Simulation summary

wurtzite GaN in P63mc, Mn on Ga's site next to a vacancy of N, charge +2, spin 3/2, about Cs symmetry, nucleus: Ga with 3 N at 1.89 Å, 3.45 Å from the atom with the most spin; PBEsol on HSE06 geometries (remark: may be spin-contaminated); nuclear quadrupole coupling constant (NQCC) of gallium-69: 85.6 MHz; spin density integrated over the atom's Voronoi cell: -0.100 electrons